{"formula": "Ta2VC3", "sg": "P-3m1", "case": "-1.6% uniaxial strain along [0001]", "xc": "DFT (PBEsol)", "density of electronic states g(E) within roughly 0.2 eV on either side of the Fermi level [states/eV per atom]": 0.407}
{"formula": "La2NiZrO6", "sg": "P4/mmm", "xc": "DFT (PBE)", "density of electronic states g(E) within roughly 0.2 eV on either side of the Fermi level [states/eV per atom]": 0.176, "spin polarisation near the Fermi level [%]": 12.78, "max. atomic spin moment ms [μ_B]": 0.505}
{"formula": "cubic AuAl3", "sg": "Fm-3m", "case": "in the AuGa3 lattice", "xc": "DFT (PBE)", "remark": "doubtful", "density of electronic states g(E) within roughly 0.2 eV on either side of the Fermi level [states/eV per atom]": 0.342}
{"formula": "tetragonal Cu2TlSe2", "sg": "I4/mmm", "case": "(100)-plane biaxial strain: +2.4%, cell clamped out of plane", "xc": "r²SCAN+rVV10", "density of electronic states g(E) within roughly 0.2 eV on either side of the Fermi level [states/eV per atom]": 0.448}